Q: What does r2SCAN give for a neutral nickel antisite on the selenium site in KNi2Se2 (space group I4/mmm) (25 atoms per supercell) (remark: doubtful: the cells may be in different spin or electronic states, so their differences needn't come from the stated change)?
A: The DOS within ~0.4 eV of E_F is 0.730 states/eV per atom, the spin polarization near E_F is -15.43 %, the M_tot per cell is 9.476 μB and the largest on-site spin moment is 0.917 μB.

Q: What does LDA give for a neutral silicon vacancy in fluorite-type cobalt disilicide (24 atoms per supercell)?
A: The DOS within ~0.4 eV of E_F is 0.432 states/eV per atom.

Task: estimate the GFN1-xTB (tight binding) result for CGeSi6 (space group P3m1).
Answer: DOS within ~0.4 eV of E_F 0.123 states/eV per atom

Q: What does PBE give for MoN2Zr (space group P-6m2)?
A: The DOS within ~0.4 eV of E_F is 0.519 states/eV per atom.

Task: estimate the LDA result for a neutral vanadium vacancy in GeS8V4 (space group I-4m2) (26 atoms per supercell).
Answer: DOS within ~0.4 eV of E_F 0.438 states/eV per atom, spin polarization near E_F -16.71 %, M_tot per cell 6.735 μB and largest on-site spin moment 1.240 μB

Task: estimate the PBE result for a lead-for-titanium substitution (site 1 of 2) in C3Ti4 (space group C2/m) (25% Pb doping, +3% biaxial strain in the (10-10) plane).
Answer: DOS within ~0.4 eV of E_F 0.591 states/eV per atom

Task: estimate the r2SCAN result for a neutral tellurium antisite on the tantalum site in Se3TaTeW (space group P3m1) (24 atoms per supercell) (remark: doubtful).
Answer: DOS within ~0.4 eV of E_F 0.246 states/eV per atom

Q: What does PBE give for a neutral silicon vacancy (4-fold site) in CoNiSi4 (space group R-3m) (24 atoms per supercell)?
A: The DOS within ~0.4 eV of E_F is 0.322 states/eV per atom.